First-principles data

When the reaction RuCp2* → Ru(Cp)* + (Cp)* on Ru(0001) precovered with 10.1 O per nm² (in-plane cell area 1.59 nm²) is calculated with harmonic transition-state theory on optB88-vdW//rev-vdW-DF2 (remark: the same calculation in rev-vdW-DF2 missed its lab check on clean surfaces' barriers; includes a transfer of charge that depends on the cell, and is probably overstated; DFT didn't follow the whole path; may be too fast, as any rise to the separated fragments isn't counted), the log10 kf(200 °C) in s⁻¹ is -6.0, the log10 kf(300 °C) in s⁻¹ is -2.7 and the log10 kf(400 °C) in s⁻¹ is -0.4. When the reaction cyclo[CH(SiH3)CHCHCHCH]* → cyclo[CH(SiH2)CHCHCHCH]* + H* on Co/Si-terminated CoSi2(110) is calculated with RPBE//rev-vdW-DF2 (remark: it probably has a faster way to split; DFT didn't follow the whole path), the forward activation barrier from the adsorbed reactant is 0.39 eV and the Ea,app (from the gas-phase reactant) is 0.22 eV.